Within RPBE, YCoAsO (114) [#129] is found to have an adsorption energy of O by RPBE of -0.01 eV, an adsorption energy of N by RPBE of -0.09 eV and an adsorption energy of N less that of O by RPBE of -0.079 eV.